Simulation summary

LiGeBO$_{4}$ in I-4, No. 82 by DFT (r2SCAN) -> specific heat at constant volume at 298 K 0.687 kJ/(kg K)